crystal; symmetry; theory; remark; result
antifluorite Rb2Se; Fm-3m, no. 225; HSE; -; calculated Eg^dir 3.072 eV
HfMo3N4; P-6m2; PET-MAD-S 1.6 (machine-learned potential); -; "polycrystalline shear modulus in the Voigt-Reuss-Hill approximation 143.8 GPa; E_Hill 365.8 GPa; c11 460.6 GPa; c12 190.7 GPa; c13 149.2 GPa; c33 510.2 GPa"
Mo2ZrCN2; P3m1, no. 156; GGA-PBEsol; without LO-TO splitting; highest phonon wavenumber at q = 0 (without LO–TO splitting) 660 cm⁻¹
Ta2WRu; P4/mmm, no. 123; DFT-LDA; -; E_form -0.3 eV per atom